formula & symmetry & case & functional & remark & result & experimental value \\
\hline
rock-salt TiN & Fm-3m & - & vdW-DF & doubtful: it includes the strain energy of another functional's geometry & E_form -1.92 eV/atom & formation enthalpy = -338 kJ/mol, or -1.75 eV/atom (cubic, 298 K) \\
RuCuAl & F-43m & - & LDA & doubtful: it includes the strain energy of another functional's geometry & E_form 0.24 eV/atom & - \\
CdZn3S2Se2 & Cm & neutral S vacancy defect (VS) (next to 3 Cd and 1 Zn), 32-atom supercell, +2.4% in-plane biaxial strain, (11-20)-oriented in the ordered crystal's frame & PBEsol & - & theoretical largest gap near E_F 1.120 eV; theoretical energy separation between the highest filled and lowest empty states 1.120 eV & - \\
TiSi3C4 & P3m1 & - & PBE & - & C13 77.86 GPa; C33 436.1 GPa; C44 46.36 GPa & - \\